r2SCAN gives Ta2Te2O11 [#44] a bulk modulus of 104 GPa.
r2SCAN gives tripotassium hexafluorocuprate [#206] a bulk modulus of 37 GPa.
PBEsol gives NaReN2F [#123] a bulk modulus of 181 GPa.
r2SCAN predicts that GaGeIr2O8 [#71] has a bulk modulus of 255 GPa.
r2SCAN predicts that KCa4Fe2TiSbO11 [#4] has a bulk modulus of 64 GPa.
r2SCAN+rVV10 gives ordered BaGe1.5Si0.5 [#62] a bulk modulus of 35 GPa.
PBEsol predicts that LuAl23B48 [#166] has a bulk modulus of 189 GPa.
r2SCAN+rVV10 predicts that CsTa7Te4 [#65] has a bulk modulus of 57 GPa.